formula  space group  case  functional  remark  result
MgCd2O3  P-3m1  -2% biaxial strain in the (0001) plane  PBEsol  -  calculated VBM–CBM gap 0.62 eV
6R-CaGe2  R-3m  -  MACE-MPA-0 (machine-learned potential)  -  compression modulus 55 GPa
PbCdF4  P4/mmm  -1.5% uniaxial strain along [110]  HSE06@PBE  -  calculated min. direct gap 5.098 eV
orthorhombic AlGa3As4  #38  -  MACE-MPA-0 (machine-learned potential)  without LO-TO splitting  highest Γ-point phonon frequency 331 cm⁻¹
CoSb2S4  -  two-dimensional crystal  PBE  -  calculated VBM–CBM gap 0.00 eV
PdCuAuSn  Pmm2  -2.4% biaxial strain in the (100) plane  r²SCAN  -  lattice constant a 4.645 angstrom; lattice constant b 5.846 angstrom; c lattice constant 4.736 angstrom; D_calc 12.54 g/cm³; average nearest-neighbor distance 2.715 angstrom; distance from palladium to the closest atom in its first coordination shell 2.710 angstrom
hexagonal SbVSe4  #187  -  LDA  -  magnetic moment 0.10 μB per atom
Mo3Cr3Sn2  R32  -  PET-OMat-S (machine-learned potential)  -  minimum optical phonon frequency ω_min at the Γ point (imaginary modes negative) 81.79 cm⁻¹
cubic SnNF  #216  -  PBEsol  doubtful  average volume per atom 11.9 Å³ per atom
trigonal Hg3CdS2Se2  #156  -  PET-OMAD-S (machine-learned potential)  -  compression modulus 54 GPa
orthorhombic SnSi3Ge4  #38  applied [100]–[001] shear of +3.6%  PET-OMat-S (machine-learned potential)  -  strain energy E_s 5.219 meV/atom; τ 1.910 GPa
tetragonal HgCdZn2S4  #111  -  PET-OMat-S (machine-learned potential)  -  Hill shear modulus 24.18 GPa; isotropic Young's modulus in the Voigt–Reuss–Hill (VRH) scheme 63.84 GPa; c11 77.81 GPa; c12 48.76 GPa; c13 49.63 GPa; c33 81.20 GPa
tetragonal HfZrSn2O6  #123  -  PBE  -  D_calc 6.977 g/cm³; average nearest-neighbor distance 2.244 angstrom; lattice constant a 4.155 angstrom; c lattice constant 8.314 angstrom; average distance from the Sn site to its 12 nearest neighbors 2.939 angstrom
monoclinic In6TeSSe4  #8  -  PBEsol+D3(BJ)  -  calculated VBM–CBM gap 0.58 eV
MgZnSSe  P3m1  +2% biaxial strain in the (0001) plane  PBE  -  lattice constant a 4.114 angstrom; c lattice constant 6.550 angstrom; D_calc 3.472 g/cm³; average nearest-neighbor distance 2.473 angstrom; distance from sulfur to the closest atom in its first coordination shell 2.469 angstrom; d_max from S to its first coordination shell 2.471 angstrom
tetragonal NiCaGeH  #129  +1% biaxial strain in (100), no Poisson relaxation  PBEsol  -  average nearest-neighbor distance 2.309 angstrom; distance from hydrogen to the closest atom in its first coordination shell 2.295 angstrom; d_max from H to its first coordination shell 2.304 angstrom